Computed values

## wurtzite GaN (space group P63mc), P on N's site next to interstitial N, charge 0, spin 1/2, about Cs symmetry, nucleus: Ga with 4 N at 1.91 to 1.96 Å, 4.7 Å from the atom with the most spin, mean of 2 alike
HSE results
remark: the isotropic part lacks core polarization
isotropic hf interaction constant a of ⁶⁹Ga: 24.0 MHz
anisotropic part (A∥ − a_iso)/2 of the ⁶⁹Ga hyperfine interaction: 2.16 MHz